Calculated properties

r2SCAN+rVV10 shifted to the HSE06 gap predicts that C<sub>12</sub>H<sub>24</sub>INaO<sub>6</sub> (R-3) has an optical absorption edge at 1 μm⁻¹ (direct transitions only) of 5.82 eV, a computed absorption onset relative to the band gap of 0.09 eV, an optical absorption edge at 10 μm⁻¹ (direct transitions only) of 5.92 eV, a direct contribution to the absorption coefficient at 589 nm of 0.00 per μm and a theoretical maximum power conversion efficiency of a 0.5 μm thick solar cell from direct absorption of 0.0 %.

r2SCAN+rVV10 shifted to the HSE06 gap gives C16H11ClN2O4 (P-1) an optical absorption edge at 1 μm⁻¹ (direct transitions only) of 3.18 eV, a computed absorption onset relative to the band gap of 0.09 eV, an optical absorption edge at 10 μm⁻¹ (direct transitions only) of 3.87 eV, a direct contribution to the absorption coefficient at 589 nm of 0.00 per μm and a theoretical maximum power conversion efficiency of a 0.5 μm thick solar cell from direct absorption of 2.8 %.

r2SCAN+U shifted to the HSE06 gap predicts that Ti2V2O7 (C2/m) has an optical absorption edge at 1 μm⁻¹ (direct transitions only) of 3.05 eV, a computed absorption onset relative to the band gap of 0.09 eV, an optical absorption edge at 10 μm⁻¹ (direct transitions only) of 3.13 eV, a direct contribution to the absorption coefficient at 589 nm of 0.00 per μm and a theoretical maximum power conversion efficiency of a 0.5 μm thick solar cell from direct absorption of 4.0 %.

r2SCAN shifted to the HSE06 gap gives Li3 N4 O12 Rb1 (R32) an optical absorption edge at 1 μm⁻¹ (direct transitions only) of 5.38 eV, a computed absorption onset relative to the band gap of 0.65 eV, an optical absorption edge at 10 μm⁻¹ (direct transitions only) of 6.32 eV, a direct contribution to the absorption coefficient at 589 nm of 0.00 per μm and a theoretical maximum power conversion efficiency of a 0.5 μm thick solar cell from direct absorption of 0.0 %.